DFT results

Q: What does a fit to the RPA's screening (on r2SCAN's bands) give for half-Heusler ZnLiP?
A: The inverse range of the screening is 1.25 Å⁻¹.

Task: estimate the a fit to the RPA's screening (on r2SCAN's bands) result for Si2O3NH (R3m, rhombohedral).
Answer: inverse range of the screening 1.28 Å⁻¹

Task: estimate the a fit to the RPA's screening (on r2SCAN's bands) result for YRbO2 (R-3m, rhombohedral).
Answer: inverse range of the screening 1.39 Å⁻¹

Q: What does a fit to the RPA's screening (on r2SCAN's bands) give for Tm2BaO4 (Pnma, orthorhombic)?
A: The inverse range of the screening is 1.40 Å⁻¹.

Q: What does a fit to the RPA's screening (on r2SCAN's bands) give for Ga2TeSe2 (I41md)?
A: The inverse range of the screening is 1.17 Å⁻¹.

Task: estimate the a fit to the RPA's screening (on r2SCAN's bands) result for AlPO4 (Cmmm, orthorhombic).
Answer: inverse range of the screening 1.57 Å⁻¹

Task: estimate the a fit to the RPA's screening (on r2SCAN's bands) result for LuLiO2 (I41/amd, tetragonal).
Answer: inverse range of the screening 1.42 Å⁻¹

Task: estimate the a fit to the RPA's screening (on r2SCAN's bands) result for Ti3Zn2O8 (Cmce, orthorhombic).
Answer: inverse range of the screening 1.40 Å⁻¹